Simulation summary

rev-vdW-DF2 predicts that ordered Sn₀.₇₅Ge₀.₂₅O₂ [R-3, no. 148] has a formation enthalpy of -1.72 eV/atom.
PET-OMat-S (machine-learned potential) predicts that Al₃Rh [P6₃/mmc, no. 194] has a lowest q = 0 optical phonon frequency ν_opt (minus sign if imaginary) of 80.35 cm-1.
DFT-HSE06 predicts that TlRb₂CsCl₄ [I4/mmm, no. 139] has a computed energy band gap of 4.83 eV.
DFT-HSE06 gives Zn₄Cd₂S₂TeSe₃ [C2, no. 5] a computed energy band gap of 1.93 eV.
PET-OMat-S (machine-learned potential) predicts that BaAlNiGe2 [F222] (remark: doubtful: it relaxed to a cell whose proportions differ from the given one's by over 8%) has a volume of 21.5 A^3/atom.
PET-OMAD-S (machine-learned potential) gives RhAgCdH₆ [F-43m, no. 216] a volume of 8.5 A^3/atom.
DFT-HSE06 gives ZrLa₂SrO₆ [R3, no. 146] a volume of 16.0 A^3/atom.
rev-vdW-DF2 predicts that InBa₃O₅ [I4/mcm, no. 140] (remark: doubtful: it includes the strain energy of another functional's geometry) has a formation enthalpy of -2.33 eV/atom.